Simulation summary

rhombohedral Ni2Cu4Al (space group R3m, #160) by EAM (force field) → mean atomic volume 12.1 Å³ per atom